Calculated properties

ZrVN2 (P4/mmm) | MACE-MPA-0 (machine-learned potential) (remark: without LO-TO splitting) | top optical phonon: 481 cm-1
In3O6Sc (R3) | DFT (PBEsol) | volume: 12 Å³/atom
As2GaIn5P4 (P1), -3% [010] uniaxial strain, lateral dimensions fixed | DFT (PBEsol) | mean distance to the nearest neighbour: 2.455 Å | shortest distance from P to its first shell of neighbours: 2.338 Å | longest distance from P to its first shell of neighbours: 2.543 Å
SSeW, two-dimensional (2D) nanosheet | DFT (PBEsol) (remark: doubtful) | ionization energy: 5.1 eV